{"compound": "gold", "space_group": "#225", "system": "V solute substituting for Au at the 60° dislocation with Burgers vector 1/2⟨110⟩, b = 1/2⟨110⟩, ξ ∥ ⟨110⟩, (111) glide plane, defect repeated periodically every 8.7 Å along the line", "method": "DFT (PBEsol)", "distance from V to its nearest atom (at the core) [Å]": 2.78, "Löwdin charge of V (at the core) [e]": 0.22, "Hirshfeld moment of V (at the core) [μB]": 2.15, "distance of its best site from the core's centre [Å]": 5.5, "excess Voronoi volume of its best site in the clean core [%]": -0.7}
{"compound": "aqueous cleavage of the Ti-N bond of Ti(NH2)3-NHTi(NH2)3 (a cluster model of a nitrogen-rich nitride of Ti) by HF with H3O⁺", "system": "via initial addition of the incoming ligand to the metal, 1 M etchant as a preformed complex, 3 added explicit waters", "method": "PBE0-D3(BJ)/SMD//B3LYP-D4", "remark": "this method missed its lab check; includes the metal's uptake of water; the metal may hold too few waters; forms with a further bridge, which can be much lower, were left out", "Gibbs energy of the intermediate relative to the separated reactants (with the bond whole and a new group other than water on the metal, 25 °C) [kJ/mol]": -547.8, "Gibbs energy of the second transition state relative to the separated reactants (Ti-N breaks, 25 °C) [kJ/mol]": -503.2}
{"compound": "Si diffusion along the Σ5 (310)[001] symmetric tilt grain boundary in fcc Al", "method": "DFT (PBEsol)", "remark": "the same calculation in r2SCAN missed its lab check", "segregation energy from its most stable site in bulk Al (negative if bound) [eV]": -0.20}
{"compound": "β-gallium(III) oxide", "system": "fluorine replacing oxygen adjacent to zinc replacing gallium, charge +1, spin 1/2, on the Ga site with 4 O at a mean 1.84 Å and the O site with 3 Ga at a mean 1.91 Å, about C1 symmetry, nucleus: Ga with 4 O at 1.82 to 1.88 Å, 3.21 Å from the atom with the most spin", "method": "r2SCAN on HSE06 geometries", "quadrupole coupling eQVzz/h of ⁶⁹Ga [MHz]": 20.1, "net spin on the atom (in its Voronoi cell) [electrons]": -0.003}
{"compound": "LiF(100)", "system": "ligand transfer F* + MoO2Cl2 → Cl* + MoO2FCl, which hands Cl to a top Li atom (originally bonded to 5 F), 1.18 nm² cell", "method": "rev-vdW-DF2//r2SCAN+rVV10", "remark": "not checked against measurements", "adsorption energy before reaction (negative if bound) [eV]": -0.49, "reaction energy (from the separated reactants to the separated products) [eV]": 0.41}
{"compound": "CH3N(CH2)CH2* → CH2N(CH2)CH2* + H* on Pt(111)", "method": "optB88-vdW//rev-vdW-DF2", "remark": "the same calculation in rev-vdW-DF2 missed its lab check", "activation barrier from the adsorbed reactant [eV]": 0.73}
{"compound": "the reaction NiCp(NO)* → Ni(Cp)* + NO* on Si-terminated NiSi2(111) precovered with 2.6 N(CH3)2 per nm²", "system": "1.15 nm² cell", "method": "RPBE//rev-vdW-DF2", "remark": "it binds differently on the clean surface", "energy of the transition state less that on the clean surface, both relative to the gas [eV]": 0.84}
{"compound": "interstitial O in amorphous In-Ga-Zn oxide (In:Ga:Zn = 1:3:6)", "system": "at a site where it rests at charge 0 as a peroxide ion, with O bonded to Zn at 1.96 Å, Zn at 1.98 Å, and O bonded to Zn at 2.01 Å, Zn at 2.07 Å", "method": "HISS", "remark": "a learned potential made the glass; not checked against measurements, and a related check on crystals missed; a single hole may be bound too weakly; one site in one model", "transition level below conduction band (-1/-2) [eV]": 2.07, "transition level above valence band (-1/-2) [eV]": 1.55}
{"compound": "amorphous InGaZnO_x (In/Ga/Zn molar ratio 2/1/1)", "system": "O atom (bonded to 3 In; 3.58 Å from the defect) at an O vacancy holding one H (charge -1; as H on metal; the missing O was bonded to 3 In and 1 Zn; nearest metals Zn at 1.7 Å, In at 1.9 Å, In at 2.0 Å, In at 2.4 Å and Ga at 3.7 Å)", "method": "DFT (r2SCAN)", "remark": "such values missed their lab check; a learned potential made the glass; it may ionize in a larger cell; metals trap two of the electrons, and in HSE06 such forms are almost never as stable as charge +1", "quadrupole coupling C_Q of ¹⁷O [MHz]": 3.63, "field-gradient asymmetry η": 0.52}
{"compound": "Ag", "space_group": "Fm-3m", "system": "Ag vacancy at the coherent twin boundary on (111), relative to its site in the bulk", "method": "RPBE on rescaled r2SCAN geometries (VASP)", "remark": "not checked against measurements", "site energy (0.0 Å from the fault's middle, in hexagonal stacking) [eV]": 0.001, "site energy (2.4 Å from the fault's middle, in cubic stacking) [eV]": 0.000}
{"compound": "H at an interstitial site in amorphous In-Ga oxide (In:Ga = 1:5 at. ratio)", "method": "DD-PBE0 + transition-state theory with r2SCAN prefactors", "remark": "a learned potential made the glass; the activation energy is too high, to judge by measurements", "standard deviation over samples of the activation energy of the defect's diffusivity (charge +1, 100 to 400 °C) [eV]": 0.12}
{"compound": "α-cristobalite SiO2(101) with 4.9 single Si-OH groups per nm²", "system": "reaction O-BiCl2* + Sb(SiMe3)3 → O-BiCl(Sb(SiMe3)2)* + SiMe3Cl (ligand swap with a co-reactant; following O-H* + BiCl3 → O-BiCl2* + HCl; the grafted Bi is bonded to one O of the surface), lateral cell area of 1.63 nm²", "method": "HSE06-D3(BJ)//r2SCAN+rVV10", "remark": "not checked against measurements", "activation barrier (from the adsorbed state) [eV]": 0.95, "transition-state energy (relative to the separated reactants) [eV]": -0.46, "reverse barrier (from the adsorbed products) [eV]": 0.98, "overall barrier (largest rise from any state to a later one, desorption included) [eV]": 0.95}